PBEsol predicts that (Ca, Hf)-codoped w-AlN with Ca on 16.7% and Hf on 16.7% of cation sites ((0001) film, 0% biaxial strain, one Al32Ca8Hf8N48 SQS, lowest-barrier unconstrained switching path found, 48 f.u.) (remark: not checked against measurements) has a ferroelectric switching barrier of 39.1 meV per formula unit.

HSE06 on r²SCAN+rVV10 geometries predicts that AlN (wurtzite), Y content 25% of all cation sites, adjacent basal planes filled in turn by Y (zero stress, Al36Y12N48 supercell, lowest-energy unconstrained polarization switching path found for 48 formula units) (remark: not checked against measurements) has a ferroelectric switching barrier of 35.0 meV per formula unit.

LDA gives polar orthorhombic (Pca21) HfO2 with Sr on 6.25% of the cation sites and Mo on 6.25% of the cation sites (stress-free, one quasi-random Hf28Sr2Mo2O64 cell, lowest unconstrained path found for polarization reversal in 32 formula units) (remark: not checked against measurements; the saddle is unconfirmed) a ferroelectric switching barrier of 19.1 meV per formula unit.

HSE06 on r²SCAN+rVV10 geometries predicts that Sc-doped polar orthorhombic Hf0.5Zr0.5O2 (Pca2₁) with Sc on 12.5% of cation sites and charge-compensating vacancies on 3.12% of O sites (film orientation (001), biaxial strain 0%, one Hf14Zr14Sc4O62 SQS, switching path: uniform, via Pbcm, oxygen through the cation planes) (remark: not checked against measurements) has a ferroelectric switching barrier of 204.9 meV per formula unit.

LDA gives (Mg, Hf)-codoped w-GaN with Mg on 8.33% and Hf on 8.33% of cation sites ((0001) film, -2% biaxial strain, one Ga40Mg4Hf4N48 SQS, lowest-barrier unconstrained switching path found, 48 f.u.) (remark: not checked against measurements) a ferroelectric switching barrier of 113.5 meV per formula unit.

r²SCAN+rVV10 predicts that Al,Y-codoped polar orthorhombic (Pca2_1) HfO2 with Al on 3.12% and Y on 3.12% of the cation sites and compensating vacancies on 1.56% of the O sites (zero stress, one Hf30AlYO63 SQS supercell, coherent switching path through the t-phase) (remark: not checked against measurements; the tetragonal structure is distorted) has a ferroelectric switching barrier of 59.0 meV per formula unit, an energy difference between the reversed and initial states at fixed dopant positions of 9.5 meV per formula unit and a ferroelectric polarization P_s along c, half of the total reversal 2P_s of 48.0 μC/cm².

HSE06 on r²SCAN+rVV10 geometries gives calcium-doped wurtzite ZnS (8.33% of cation sites) (fully relaxed, one Zn44Ca4S48 SQS, uniform switching through the layered hexagonal (P6_3/mmc) structure) (remark: not checked against measurements) a ferroelectric switching barrier of 281.0 meV per formula unit.

r²SCAN+rVV10 predicts that polar orthorhombic (Pca21) ZrO2 with Sn on 6.25% of the cation sites ((111) film at 0% biaxial strain, one quasi-random Zr30Sn2O64 cell, lowest unconstrained path found for polarization reversal in 32 formula units) (remark: not checked against measurements) has a ferroelectric switching barrier of 35.6 meV per formula unit.

HSE06 on r²SCAN+rVV10 geometries gives polar orthorhombic (Pca21) HfO2 with La on 12.5% of the cation sites and compensating vacancies on 3.12% of the O sites ((001) film at -2% biaxial strain, one quasi-random Hf28La4O62 cell, lowest unconstrained path found for polarization reversal in 32 formula units) (remark: not checked against measurements; the polar phase is strongly distorted) a ferroelectric switching barrier of 78.1 meV per formula unit.

r²SCAN gives Si,Sn-codoped polar orthorhombic HfO2 (Pca2₁) with 3.12% Si and 3.12% Sn on the cation sites (zero stress, single Hf30SiSnO64 SQS, lowest-energy unconstrained switching path found, 32 f.u. reversed) (remark: not checked against measurements) a ferroelectric switching barrier of 33.6 meV per formula unit.

r²SCAN gives polar orthorhombic (Pca21) HfO2 with Ce on 12.5% of the cation sites ((001) film at -2% biaxial strain, one quasi-random Hf28Ce4O64 cell, uniform polarization reversal with the polar and spacer layers swapping roles) (remark: not checked against measurements) a ferroelectric switching barrier of 62.4 meV per formula unit, an energy difference between the reversed and initial states at fixed dopant positions of 8.0 meV per formula unit and a ferroelectric polarization P_s along c, half of the total reversal 2P_s of 52.5 μC/cm².

HSE06 on r²SCAN+rVV10 geometries gives polar orthorhombic (Pca21) Hf0.25Zr0.75O2 with Ti on 6.25% of the cation sites (zero stress, single Zr23Hf7Ti2O64 SQS, homogeneous polarization switching via Pbcm, O ions crossing the cation planes) (remark: not checked against measurements) a ferroelectric switching barrier of 157.8 meV per formula unit.

HSE06 on r²SCAN+rVV10 geometries predicts that magnesium-doped wurtzite BeO (41.7% of cation sites) (fully relaxed, one Be28Mg20O48 SQS, uniform switching through the layered hexagonal (P6_3/mmc) structure) (remark: not checked against measurements) has a ferroelectric switching barrier of 164.3 meV per formula unit.

LDA predicts that polar orthorhombic (Pca21) Hf0.5Zr0.5O2 with uncompensated vacancies on 3.12% of the O sites ((001) film at -2% biaxial strain, one quasi-random Hf16Zr16O62 cell, uniform polarization reversal with oxygen crossing the cation planes, through Pbcm) (remark: not checked against measurements) has a ferroelectric switching barrier of 114.0 meV per formula unit, an energy difference between the reversed and initial states at fixed dopant positions of 2.1 meV per formula unit and a ferroelectric polarization P_s along c, half of the total reversal 2P_s of 65.1 μC/cm².

HSE06 on r²SCAN+rVV10 geometries gives polar orthorhombic (Pca21) Hf0.5Zr0.5O2 with Al on 3.12% of the cation sites and H on 1.56% of the anion sites (stress-free, one quasi-random Zr16Hf15AlO63H cell, lowest unconstrained path found for polarization reversal in 32 formula units) (remark: not checked against measurements) a ferroelectric switching barrier of 45.1 meV per formula unit.

HSE06 on r²SCAN+rVV10 geometries gives polar orthorhombic (Pca21) ZrO2 with Sc on 6.25% of the cation sites and Mo on 3.12% of the cation sites (stress-free, one quasi-random Zr29Sc2MoO64 cell, uniform polarization reversal with the polar and spacer layers swapping roles) (remark: not checked against measurements; the band's highest image may be no saddle; may be too low, as this method's own top may lie elsewhere; another path to the same state is lower) a ferroelectric switching barrier of 23.9 meV per formula unit.